r²SCAN+rVV10 gives the reaction W-O + HF → W-F + H-O of one molecule with one W-O bond in amorphous-phase WO3 (in the product state after cleavage of one typical W–O bond (length 1.94 Å, W–O–W angle 121°, W center bound to 6 O, departing O to 2 W)) (remark: a learned potential made the glass; its cells are open ones, with large voids; the attacked bond doesn't fully break) a net Bader charge of the tungsten atom under attack of 3.07 e, an AIM charge on the departing oxygen atom of -1.20 e, a QTAIM charge of the molecule's F atom of -0.60 e and a Bader charge q(H) of the transferred atom of 0.69 e.